Relaxed structures from a DFT study of these cases:
- an N vacancy with added 2 H near the interface of Al2O3 on Al0.25Ga0.75N(0001)
- an N vacancy near the interface of Al2O3 on Al0.25Ga0.75N(0001)

They can include metastable forms and reference structures, such as a clean host or a free molecule. Learned potentials proposed many of the starting structures, and made any amorphous part.

A periodic cell (Al71Ga56H6N74O79, charge +5), relaxed in r2SCAN:
286
Lattice="11.4785 0 0 -0.4415 11.47 0 -0.3357 -0.4538 23.5157" pbc="T T T"
N 3.487 0.888 0.036
N 5.577 3.178 0.033
N 2.523 3.997 0.115
N 7.844 5.492 0.067
N 0.803 10.095 0.078
N 0.354 1.685 0.197
N 8.722 2.404 0.155
N 10.951 4.79 0.152
N 4.71 6.293 0.211
N 6.917 8.602 0.203
N 6.533 0.161 0.339
N 1.74 7.078 0.29
N 10.044 7.842 0.321
N 3.945 9.335 0.287
N 9.116 10.929 0.323
Al 5.175 1.459 0.72
Ga 2.173 2.181 0.717
Ga 7.349 3.716 0.681
Ga 4.317 4.46 0.748
Ga 10.473 2.996 0.754
Ga 1.227 5.251 0.805
Ga 9.569 6.005 0.811
Ga 6.543 6.763 0.762
Ga 0.353 8.348 0.835
Ga 2.563 10.624 0.773
Ga 10.952 11.344 0.793
Al 8.287 0.721 0.872
Al 3.488 7.575 0.853
Ga 8.676 9.098 0.88
Al 5.665 9.836 0.877
N 5.173 1.389 2.679
N 2.148 2.16 2.707
N 10.516 2.957 2.711
N 7.397 3.713 2.69
N 4.315 4.47 2.72
N 6.533 6.775 2.723
N 10.947 11.368 2.744
N 8.248 0.675 2.759
N 1.24 5.288 2.758
N 9.614 6.002 2.767
N 3.403 7.552 2.769
N 0.392 8.293 2.783
N 8.739 9.083 2.804
N 5.657 9.878 2.795
N 2.559 10.654 2.779
Al 6.514 0.193 3.309
Al 3.448 0.94 3.314
Ga 0.36 1.687 3.336
Ga 8.74 2.468 3.334
Ga 5.644 3.186 3.302
Ga 2.547 3.969 3.319
Ga 7.841 5.483 3.341
Ga 4.773 6.252 3.308
Al 1.664 7.026 3.344
Ga 3.873 9.346 3.34
Ga 10.949 4.732 3.363
Ga 10.072 7.791 3.36
Ga 6.982 8.542 3.356
Ga 0.781 10.096 3.36
Ga 9.168 10.88 3.367
N 6.546 0.192 5.23
N 3.416 0.909 5.267
N 0.311 1.701 5.321
N 8.795 2.466 5.308
N 5.658 3.191 5.296
N 2.549 3.972 5.294
N 10.928 4.68 5.34
N 7.825 5.515 5.309
N 4.827 6.26 5.28
N 1.635 7 5.25
N 10.051 7.808 5.327
N 7.037 8.507 5.318
N 0.794 10.102 5.322
N 9.179 10.816 5.341
N 3.852 9.355 5.487
Ga 3.405 7.412 5.804
Ga 5.784 9.86 5.776
Al 2.479 10.66 5.805
Ga 11.382 -0.098 5.945
Ga 8.329 0.682 5.887
Ga 5.2 1.42 5.863
Ga 2.079 2.208 5.89
Al 10.505 2.943 5.936
Ga 7.438 3.716 5.896
Ga 4.327 4.473 5.866
Ga 1.204 5.223 5.932
Ga 9.614 6.001 5.9
Al 6.552 6.766 5.886
Ga 0.343 8.301 5.916
Al 8.767 9.053 5.902
Al 3.91 9.308 7.556
N 4.274 4.476 7.831
N 6.545 6.766 7.79
N 3.434 7.547 7.799
N 8.773 9.063 7.812
N 5.66 9.823 7.76
N 2.561 10.577 7.773
N -0.03 -0.078 7.942
N 8.323 0.684 7.862
N 5.183 1.411 7.937
N 2.068 2.21 7.926
N 10.502 2.88 7.868
N 7.454 3.67 7.879
N 1.257 5.197 7.927
N 9.626 5.985 7.86
N 0.365 8.29 7.889
Ga 3.374 0.89 8.258
Ga 6.578 0.092 8.383
Ga 5.652 3.27 8.379
Ga 4.774 6.281 8.399
Ga 6.995 8.559 8.414
Al 0.334 1.681 8.515
Al 8.76 2.421 8.467
Al 2.577 3.96 8.468
Ga 10.911 4.698 8.493
Ga 7.861 5.494 8.462
Ga 1.69 7.021 8.477
Ga 10.067 7.758 8.487
Ga 0.82 10.049 8.519
Ga 9.206 10.841 8.459
H 3.565 9.488 9.616
N 4.765 6.252 10.332
N 6.508 0.09 10.361
N 8.763 2.426 10.38
N 5.58 3.232 10.398
N 2.655 3.955 10.396
N 7.811 5.485 10.429
N 10.065 7.719 10.449
N 6.962 8.648 10.356
N 9.214 10.844 10.429
Ga 5.237 1.418 10.515
N 0.336 1.687 10.497
N 10.874 4.668 10.475
N 1.706 7.001 10.466
N 0.883 10.041 10.546
O 3.389 0.856 10.574
N 3.83 9.418 10.594
Ga 1.215 5.186 10.893
Ga 6.514 6.826 10.941
Ga -0.076 -0.151 11.012
Ga 7.403 3.683 10.957
Al 4.365 4.545 10.988
Ga 3.483 7.525 11.012
Ga 8.768 9.063 11.019
Al 5.659 9.842 10.993
Ga 8.299 0.638 11.069
Al 10.446 2.925 11.062
Ga 0.328 8.166 11.126
Ga 2.049 2.301 11.152
Ga 9.543 5.969 11.181
Al 2.532 10.612 11.26
H 8.205 0.56 12.593
H 0.484 10.011 12.571
O 1.099 5.021 12.728
O 6.598 7.269 12.713
O 5.394 9.867 12.723
O 7.237 3.359 12.808
O 4.694 4.711 12.762
O 3.869 7.463 12.804
O 9.088 8.906 12.844
O 10.373 2.983 12.891
O 1.935 2.469 12.999
O 9.058 6.067 13.039
O -0.124 10.66 12.956
O 2.612 10.837 13.022
O 0.245 7.876 13.078
Al 8.143 7.588 13.552
Al 0.436 3.633 13.716
Al 5.354 8.241 13.713
Al 8.725 2.875 13.784
Al 5.746 3.687 13.846
Al 3.938 6.028 13.83
Al 4.255 10.697 13.818
Al 0.813 6.366 13.852
Al 10.507 9.05 14.122
Al 1.603 -0.262 14.388
O 5.403 0.625 14.624
O 8.588 1.288 14.583
Al 2.73 2.486 14.623
O -0.303 5.19 14.708
O 2.384 6.153 14.682
O 6.971 8.513 14.729
Al 9.342 5.682 14.841
O 4.156 3.595 14.885
O 5.107 6.71 14.916
O 4.346 9.326 14.891
O 0.3 0.812 14.985
O 9.683 7.578 15.014
O 9.015 3.945 15.095
O 9.408 10.2 15.106
O 2.916 0.795 15.196
O 6.669 3.006 15.184
O 0.684 9.651 15.164
Al 10.045 0.463 15.278
O 1.246 3.176 15.297
Al 6.944 1.126 15.398
O 7.524 5.861 15.479
Al 7.924 9.562 15.837
Al 6.5 7.221 16.041
Al 7.51 4.198 16.268
O 7.154 11.034 16.335
Al 4.409 0.822 16.384
Al 2.369 6.449 16.446
Al -0.193 4.99 16.548
Al 0.518 1.925 16.568
Al 4.055 9.083 16.591
O 10.245 1.372 16.74
Al 4.374 3.963 16.687
O 2.543 8.182 16.69
O 9.687 5.762 16.835
O 0.691 6.438 16.797
Al 0.957 9.082 16.829
O 6.067 1.347 16.987
Al 9.618 7.545 16.991
O 7.95 8.182 16.957
O 3.763 2.368 17.143
O 5.302 7.949 17.221
O 5.948 4.529 17.297
O 3.218 5.181 17.305
O 10.742 8.869 17.338
O 3.932 10.716 17.278
O -0.089 3.476 17.418
O 8.495 3.778 17.714
Al 7.09 0.305 17.905
O 1.453 1.303 17.959
Al 9.518 2.401 17.95
O 1.546 9.813 18.382
O 8.432 1.115 18.606
Al 9.053 5.31 18.644
Al 3.308 2.286 18.879
O 9.692 7.156 18.889
Al 5.057 7.612 18.962
Al 10.256 9.268 19.041
Al 1.505 -0.064 19.107
O 5.865 10.729 19.077
O 2.105 3.613 19.216
Al 5.883 4.605 19.163
O 3.729 8.763 19.241
O 8.646 10.066 19.197
Al 4.058 10.598 19.239
O -0.655 10.971 19.224
Al 0.279 3.392 19.301
O 10.706 4.904 19.342
Al 2.901 5.26 19.289
O 4.618 5.954 19.333
O 1.669 6.594 19.333
O 3.378 0.555 19.447
O 10.518 2.124 19.402
O 4.797 3.211 19.53
Al 9.809 0.428 19.553
O 7.53 5.17 19.624
Al 1.941 8.394 19.555
Al -0.187 6.609 19.716
Al 7.079 9.648 19.742
O 6.49 8.043 19.808
O 0.111 8.445 19.972
O 1.58 -0.333 21.029
O 6.716 2.02 21.21
O 0.516 3.541 21.193
O 3.013 5.063 21.189
O 3.964 10.55 21.196
O 9.286 0.56 21.278
O 3.391 2.215 21.413
Al 5.224 2.853 21.448
O 5.777 4.695 21.399
O 10.774 6.256 21.441
O 2.045 8.594 21.367
O 8.946 3.785 21.466
O 7.21 9.711 21.509
Al 3.164 0.388 21.572
Al 7.589 5.065 21.55
O 7.997 6.865 21.625
O 4.81 7.582 21.606
O 10.004 9.209 21.607
Al 0.47 9.535 21.644
Al 2.213 3.563 21.746
Al 8.328 2.058 21.774
Al 10.59 4.452 21.788
Al 6.612 8.018 21.761
Al 4.449 5.834 21.854
Al 3.663 8.942 21.929
Al 9.613 7.465 22.009
Al 8.737 10.421 22.017
H 0.012 1.209 22.69
H 6.23 -0.33 22.828
H 1.393 6.645 22.783

A periodic cell (Al71Ga56H6N74O79, charge +5), relaxed in r2SCAN:
286
Lattice="11.4785 0 0 -0.4415 11.47 0 -0.3357 -0.4538 23.5157" pbc="T T T"
N 5.578 3.195 0.018
N 3.477 0.914 0.058
N 2.531 3.996 0.059
N 7.871 5.51 0.085
N 0.797 10.104 0.079
N 0.357 1.691 0.217
N 8.743 2.418 0.188
N 10.967 4.792 0.212
N 4.718 6.311 0.219
N 6.927 8.619 0.19
N 6.538 0.187 0.329
N 1.746 7.088 0.278
N 10.058 7.849 0.321
N 3.952 9.364 0.261
N 9.116 10.941 0.322
Al 5.184 1.468 0.742
Ga 7.373 3.738 0.715
Ga 2.165 2.207 0.75
Ga 10.488 2.996 0.813
Ga 4.313 4.486 0.753
Ga 1.259 5.264 0.825
Ga 6.554 6.787 0.783
Ga 2.559 10.625 0.793
Ga 10.951 11.346 0.817
Al 8.29 0.728 0.898
Ga 9.584 6.024 0.856
Al 3.494 7.597 0.851
Ga 0.364 8.354 0.86
Ga 8.678 9.107 0.895
Al 5.675 9.855 0.872
N 5.183 1.393 2.684
N 2.163 2.168 2.719
N 10.53 2.96 2.746
N 7.406 3.721 2.697
N 4.325 4.48 2.714
N 6.541 6.789 2.735
N 3.411 7.555 2.735
N 2.563 10.664 2.746
N 8.256 0.676 2.776
N 1.263 5.296 2.768
N 9.628 6.008 2.792
N 0.41 8.295 2.798
N 8.746 9.083 2.813
N 5.676 9.886 2.759
N 10.962 11.364 2.759
Al 6.52 0.174 3.338
Al 3.457 0.927 3.339
Ga 5.649 3.192 3.318
Ga 2.565 3.974 3.345
Ga 4.769 6.277 3.334
Ga 3.888 9.349 3.339
Ga 0.375 1.682 3.363
Ga 8.746 2.468 3.359
Ga 10.971 4.741 3.389
Ga 7.846 5.497 3.362
Al 1.701 7.038 3.376
Ga 10.088 7.801 3.386
Ga 6.976 8.565 3.392
Ga 0.814 10.1 3.394
Ga 9.182 10.877 3.387
N 6.551 0.149 5.251
N 3.432 0.872 5.287
N 0.332 1.694 5.332
N 8.806 2.456 5.32
N 5.668 3.194 5.295
N 2.564 3.963 5.304
N 7.837 5.514 5.319
N 4.822 6.285 5.302
N 1.688 7.01 5.281
N 10.066 7.808 5.341
N 7.027 8.521 5.349
N 3.868 9.345 5.297
N 9.209 10.807 5.348
N 10.951 4.682 5.354
N 0.844 10.094 5.351
Ga 8.335 0.655 5.884
Ga 5.222 1.407 5.862
Ga 2.107 2.187 5.899
Al 10.524 2.938 5.941
Ga 7.449 3.712 5.904
Ga 4.338 4.493 5.868
Ga 1.237 5.236 5.942
Ga 9.629 6 5.913
Al 6.557 6.768 5.898
Ga 3.455 7.536 5.897
Ga 0.37 8.29 5.93
Al 8.768 9.051 5.912
Ga 5.67 9.812 5.862
Al 2.575 10.575 5.878
Ga -0.06 -0.113 5.95
N 4.286 4.464 7.827
N 6.564 6.741 7.802
N 8.803 9.05 7.818
N 5.64 9.789 7.82
N 2.607 10.535 7.808
N -0.002 -0.087 7.949
N 8.358 0.661 7.852
N 5.22 1.398 7.898
N 2.087 2.204 7.928
N 10.522 2.87 7.87
N 7.472 3.655 7.881
N 1.268 5.186 7.936
N 9.643 5.972 7.87
N 3.463 7.557 7.868
N 0.385 8.265 7.904
Ga 3.407 0.871 8.241
Ga 6.612 0.076 8.357
Ga 5.661 3.248 8.358
Ga 4.793 6.253 8.415
Ga 7.026 8.538 8.403
Al 3.92 9.299 8.407
Al 0.354 1.673 8.504
Al 8.778 2.398 8.457
Al 2.592 3.956 8.458
Ga 10.925 4.685 8.498
Ga 7.881 5.475 8.471
Ga 1.712 6.997 8.5
Ga 10.09 7.742 8.498
Ga 0.847 10.031 8.498
Ga 9.237 10.826 8.46
N 6.569 0.07 10.341
O 3.442 0.817 10.302
N 7.03 8.596 10.347
N 3.947 9.336 10.307
N 8.785 2.388 10.357
N 5.579 3.204 10.365
N 2.662 3.949 10.4
N 7.841 5.449 10.444
N 4.802 6.196 10.361
N 9.28 10.819 10.431
Ga 5.298 1.387 10.486
N 0.368 1.675 10.534
N 10.879 4.644 10.48
N 1.734 6.956 10.51
N 10.102 7.693 10.467
N 0.94 10.004 10.539
Ga 7.409 3.638 10.925
Ga 1.21 5.144 10.92
Ga 6.547 6.791 10.946
Al 5.701 9.795 10.899
Ga -0.001 -0.186 10.996
Ga 2.144 2.23 10.986
Al 4.382 4.499 11.015
Ga 3.54 7.534 10.955
Ga 8.811 9.046 11.009
Al 2.701 10.527 10.985
Ga 8.344 0.609 11.081
Al 10.434 2.91 11.076
Ga 0.365 8.147 11.136
Ga 9.559 5.95 11.198
H 8.324 0.483 12.602
O 5.549 9.866 12.636
H 0.701 10.03 12.626
H 3.055 0.876 12.729
O 7.145 3.233 12.714
O 6.601 7.237 12.726
O 2.971 11.019 12.669
O 2.762 1.921 12.757
O 4.626 4.558 12.82
O 0.977 4.907 12.772
O 3.911 7.486 12.774
O 10.214 3.028 12.895
O 9.117 8.912 12.852
O 0.053 10.638 13.014
O 9.094 6.085 13.09
O 0.264 7.841 13.098
Al 8.14 7.603 13.541
Al 4.488 10.921 13.615
Al 5.368 8.323 13.66
Al 8.517 2.941 13.835
Al 5.568 3.18 13.756
Al 4.051 6.021 13.773
Al 0.889 6.353 13.832
Al 0.017 3.834 13.86
O 5.543 1.105 13.99
Al 10.471 9.02 14.148
Al 2.734 2.344 14.497
O 8.442 1.331 14.589
O 2.462 6.082 14.62
Al 0.883 11.123 14.638
O 6.963 8.533 14.703
O 4.467 9.607 14.8
O 1.16 2.992 14.922
O -0.254 5.331 14.871
Al 9.34 5.756 14.925
O 5.061 6.828 14.94
O 0.073 0.788 14.959
O 4.1 3.359 14.985
O 6.73 3.148 15.077
O 9.069 4.013 15.084
O 9.614 7.628 15.055
O 9.312 10.241 15.127
O 2.757 0.664 15.208
O 0.553 9.512 15.249
Al 9.84 0.515 15.281
Al 6.77 1.256 15.37
O 7.534 5.935 15.61
Al 7.806 9.64 15.815
Al 6.46 7.293 16.034
Al 7.436 4.251 16.268
O 6.931 11.067 16.273
Al 0.396 1.955 16.412
Al 2.535 6.487 16.353
O 2.662 8.225 16.525
Al 4.091 9.214 16.454
O 10.117 1.575 16.665
Al 4.333 3.804 16.733
Al -0.115 5.202 16.775
O 0.807 6.713 16.775
Al 0.902 8.726 16.848
O 9.721 5.88 16.88
Al 3.193 0.697 17.041
O 6.12 1.621 16.962
Al 9.483 7.649 17
O 7.854 8.301 16.985
O 5.277 8.066 17.206
O 0.288 3.561 17.306
O 5.888 4.493 17.314
O 3.184 5.149 17.296
O 3.796 10.73 17.311
O 10.669 8.863 17.404
O 1.409 0.838 17.474
O 3.605 2.376 17.452
O 8.494 3.871 17.698
Al 6.93 0.412 17.839
Al 9.315 2.386 17.967
O 1.496 9.646 18.365
O 8.36 1.068 18.619
Al 9.035 5.394 18.632
Al 5.045 7.657 18.931
Al 1.446 -0.21 19.036
O 9.614 7.205 18.971
O 5.787 10.787 19.043
Al 5.916 4.66 19.148
O 10.801 5.001 19.082
Al 10.192 9.235 19.104
O 3.239 0.53 19.18
Al 0.285 3.457 19.241
O 8.615 10.095 19.245
Al 4.001 10.569 19.231
O -0.695 10.964 19.227
O 10.532 2.159 19.253
Al 3.484 2.358 19.282
O 2.133 3.586 19.337
Al 2.903 5.287 19.266
O 4.628 5.978 19.293
O 3.704 8.749 19.318
O 1.643 6.582 19.353
Al 9.775 0.421 19.541
O 7.546 5.205 19.638
Al 1.928 8.361 19.61
O 4.963 3.237 19.679
Al -0.217 6.636 19.741
Al 7.018 9.727 19.731
O 6.465 8.104 19.794
O 0.085 8.432 20.031
O 1.57 -0.365 20.991
O 0.454 3.595 21.148
O 3.316 2.144 21.239
O 3.051 5.072 21.173
O 3.88 10.611 21.151
O 9.339 0.597 21.281
O 6.784 2.004 21.255
O 10.7 6.202 21.409
O 2.029 8.582 21.403
Al 5.369 2.92 21.547
O 8.965 3.803 21.463
O 5.821 4.76 21.46
O 7.163 9.778 21.504
Al 7.613 5.113 21.585
O 7.981 6.905 21.622
O 4.81 7.606 21.606
O 9.969 9.218 21.599
Al 3.079 0.36 21.688
Al 2.177 3.589 21.678
Al 0.448 9.522 21.671
Al 8.383 2.072 21.825
Al 6.603 8.061 21.757
Al 10.578 4.444 21.89
Al 4.462 5.865 21.881
Al 3.658 8.963 21.912
Al 9.597 7.473 22.017
Al 8.716 10.445 22.016
H -0.003 1.22 22.711
H 6.256 -0.286 22.82
H 1.396 6.659 22.772

A periodic cell (Al71Ga56H6N74O79, charge +5), relaxed in r2SCAN:
286
Lattice="11.4785 0 0 -0.4415 11.47 0 -0.3357 -0.4538 23.5157" pbc="T T T"
N 5.579 3.195 0.019
N 3.477 0.914 0.056
N 2.531 3.997 0.059
N 7.871 5.511 0.086
N 0.798 10.104 0.08
N 0.357 1.691 0.218
N 8.743 2.418 0.188
N 10.967 4.792 0.211
N 4.718 6.312 0.22
N 6.926 8.619 0.191
N 6.538 0.187 0.331
N 1.745 7.088 0.28
N 10.058 7.849 0.322
N 3.952 9.363 0.263
N 9.117 10.942 0.323
Al 5.184 1.468 0.742
Ga 2.166 2.206 0.749
Ga 7.373 3.738 0.716
Ga 10.488 2.996 0.813
Ga 4.313 4.485 0.753
Ga 1.259 5.263 0.826
Ga 6.554 6.787 0.784
Ga 2.56 10.626 0.794
Ga 10.952 11.346 0.82
Al 8.29 0.729 0.899
Ga 9.583 6.023 0.857
Al 3.494 7.596 0.853
Ga 0.364 8.355 0.862
Ga 8.678 9.108 0.896
Al 5.675 9.854 0.874
N 5.182 1.391 2.684
N 2.162 2.166 2.719
N 10.529 2.958 2.746
N 7.406 3.719 2.699
N 4.324 4.478 2.715
N 6.54 6.788 2.736
N 3.41 7.554 2.738
N 2.562 10.662 2.748
N 8.255 0.676 2.777
N 1.262 5.294 2.77
N 9.627 6.006 2.793
N 0.409 8.294 2.801
N 8.744 9.082 2.814
N 5.675 9.885 2.761
N 10.962 11.363 2.762
Al 6.519 0.173 3.339
Al 3.456 0.925 3.34
Ga 5.648 3.19 3.32
Ga 2.564 3.971 3.348
Ga 4.769 6.274 3.335
Ga 3.886 9.348 3.343
Ga 0.375 1.682 3.365
Ga 8.745 2.467 3.362
Ga 10.97 4.739 3.39
Ga 7.844 5.495 3.364
Al 1.699 7.035 3.377
Ga 10.085 7.8 3.386
Ga 6.974 8.563 3.393
Ga 0.813 10.099 3.397
Ga 9.18 10.877 3.389
N 6.549 0.149 5.252
N 3.43 0.868 5.287
N 0.332 1.693 5.333
N 8.805 2.455 5.324
N 5.666 3.191 5.296
N 2.564 3.957 5.306
N 7.834 5.51 5.321
N 4.82 6.281 5.304
N 1.686 7.006 5.281
N 10.062 7.805 5.341
N 3.866 9.344 5.303
N 10.949 4.679 5.355
N 7.024 8.519 5.352
N 0.842 10.092 5.356
N 9.206 10.807 5.351
Ga 8.33 0.654 5.888
Ga 5.217 1.404 5.865
Ga 2.108 2.181 5.906
Al 10.523 2.934 5.946
Ga 7.445 3.708 5.909
Ga 4.337 4.488 5.872
Ga 1.236 5.23 5.943
Ga 9.626 5.995 5.913
Al 6.554 6.766 5.9
Ga 3.453 7.531 5.896
Ga 0.367 8.286 5.926
Al 8.766 9.05 5.912
Ga 5.67 9.814 5.864
Al 2.573 10.574 5.883
Ga -0.063 -0.111 5.952
N 4.285 4.457 7.831
N 6.561 6.739 7.805
N 8.8 9.048 7.818
N 5.64 9.793 7.822
N 2.602 10.53 7.819
N 8.35 0.661 7.857
N 5.213 1.393 7.897
N 2.092 2.192 7.933
N 10.524 2.864 7.875
N 7.467 3.65 7.887
N 1.267 5.179 7.934
N 9.639 5.967 7.869
N 3.461 7.551 7.868
N 0.379 8.258 7.901
N -0.008 -0.084 7.951
Ga 3.409 0.865 8.262
Ga 6.602 0.084 8.37
Ga 5.655 3.237 8.369
Ga 4.79 6.244 8.416
Ga 7.022 8.538 8.404
Al 3.922 9.292 8.398
Al 0.361 1.674 8.522
Al 8.778 2.397 8.462
Al 2.59 3.945 8.469
Ga 10.924 4.68 8.498
Ga 7.876 5.47 8.471
Ga 1.709 6.989 8.494
Ga 10.083 7.736 8.494
Ga 0.83 10.026 8.485
Ga 9.231 10.827 8.46
N 7.024 8.597 10.349
N 3.951 9.326 10.299
N 6.564 0.077 10.355
O 3.463 0.753 10.371
N 8.784 2.39 10.363
N 5.569 3.2 10.375
N 2.655 3.941 10.392
N 7.837 5.447 10.445
N 4.8 6.19 10.366
N 9.273 10.819 10.428
Ga 5.287 1.388 10.549
N 0.376 1.68 10.544
N 10.877 4.644 10.48
N 1.732 6.953 10.505
N 10.091 7.687 10.464
N 0.913 9.995 10.529
Ga 7.403 3.637 10.926
Ga 1.214 5.133 10.914
Ga 6.546 6.789 10.944
Ga 3.54 7.523 10.938
Al 5.702 9.799 10.9
Al 2.668 10.494 10.925
Ga -0.013 -0.172 10.994
Al 4.363 4.491 11.024
Ga 8.808 9.046 11.006
Ga 8.344 0.611 11.085
Ga 2.152 2.231 11.095
Al 10.438 2.91 11.082
Ga 0.353 8.134 11.123
Ga 9.556 5.942 11.195
H 8.341 0.483 12.605
O 5.549 9.892 12.645
H 0.629 10.015 12.601
O 2.843 2.018 12.736
O 7.134 3.24 12.715
O 6.603 7.25 12.723
O 4.636 4.615 12.823
O 0.976 4.924 12.767
O 3.884 7.555 12.782
O 9.116 8.914 12.849
O 2.895 10.517 12.783
O 10.222 3.036 12.902
H 2.898 9.569 13.044
O 0.012 10.645 13.002
O 9.094 6.084 13.089
O 0.275 7.856 13.092
Al 8.148 7.602 13.543
Al 5.398 8.329 13.667
Al 4.535 10.932 13.677
Al 8.517 2.95 13.831
Al 5.545 3.222 13.755
Al 4.039 6.06 13.767
Al 0.875 6.357 13.831
Al 0.055 3.821 13.854
O 5.548 1.095 13.995
Al 10.465 9.037 14.147
Al 2.756 2.322 14.419
O 8.444 1.342 14.59
O 2.455 6.11 14.614
Al 0.886 11.142 14.61
O 6.975 8.543 14.703
O 4.482 9.602 14.823
O 0.077 0.797 14.944
O 1.187 2.984 14.928
O -0.254 5.317 14.869
Al 9.343 5.754 14.925
O 5.066 6.855 14.927
O 4.103 3.357 14.982
O 6.717 3.154 15.071
O 9.047 4.018 15.09
O 9.62 7.632 15.05
O 9.315 10.253 15.127
O 2.781 0.639 15.181
O 0.562 9.526 15.229
Al 9.848 0.529 15.276
Al 6.777 1.279 15.374
O 7.531 5.944 15.608
Al 7.814 9.65 15.819
Al 6.465 7.301 16.038
Al 7.433 4.254 16.262
O 6.926 11.07 16.27
Al 0.417 1.968 16.397
Al 2.526 6.491 16.354
O 2.661 8.231 16.518
Al 4.095 9.212 16.481
O 10.134 1.587 16.658
Al 4.325 3.804 16.721
Al -0.116 5.204 16.773
O 0.799 6.722 16.767
Al 0.901 8.741 16.837
O 9.72 5.881 16.874
Al 3.198 0.703 17.011
O 6.134 1.633 16.968
Al 9.488 7.651 17
O 7.859 8.307 16.984
O 5.281 8.06 17.214
O 0.294 3.568 17.307
O 5.882 4.497 17.306
O 3.18 5.153 17.291
O 3.802 10.74 17.314
O 10.668 8.874 17.391
O 1.422 0.84 17.458
O 3.616 2.371 17.453
O 8.492 3.872 17.698
Al 6.937 0.416 17.839
Al 9.324 2.391 17.959
O 1.497 9.65 18.357
O 8.372 1.068 18.611
Al 9.034 5.395 18.629
Al 5.047 7.656 18.942
Al 1.454 -0.203 19.027
O 9.617 7.21 18.959
O 5.792 10.792 19.045
Al 5.916 4.659 19.138
O 10.802 5.005 19.077
Al 10.199 9.246 19.094
O 3.239 0.531 19.196
Al 0.289 3.462 19.238
O 8.622 10.099 19.247
Al 4.006 10.578 19.237
O -0.688 10.974 19.216
O 10.536 2.165 19.252
Al 3.489 2.358 19.278
O 2.138 3.587 19.334
Al 2.903 5.289 19.265
O 4.628 5.977 19.292
O 1.644 6.586 19.346
O 3.705 8.755 19.309
Al 9.783 0.429 19.541
O 7.544 5.21 19.635
Al 1.928 8.366 19.604
O 4.967 3.238 19.679
Al -0.217 6.641 19.737
Al 7.024 9.731 19.733
O 6.469 8.109 19.797
O 0.085 8.437 20.024
O 1.569 -0.365 20.991
O 0.457 3.601 21.145
O 3.321 2.15 21.241
O 3.05 5.076 21.172
O 3.884 10.61 21.155
O 9.343 0.601 21.28
O 6.784 2.005 21.256
O 10.7 6.206 21.405
O 2.029 8.583 21.399
Al 5.369 2.921 21.547
O 8.965 3.806 21.462
O 5.82 4.761 21.465
O 7.167 9.781 21.506
Al 7.612 5.114 21.584
O 7.983 6.907 21.622
O 4.81 7.607 21.602
O 9.974 9.22 21.603
Al 3.08 0.363 21.683
Al 2.179 3.591 21.678
Al 0.45 9.524 21.671
Al 8.384 2.074 21.826
Al 6.605 8.064 21.758
Al 10.579 4.447 21.889
Al 4.462 5.865 21.882
Al 3.657 8.963 21.915
Al 9.599 7.476 22.018
Al 8.721 10.448 22.017
H -0.003 1.218 22.712
H 6.256 -0.287 22.821
H 1.396 6.659 22.775
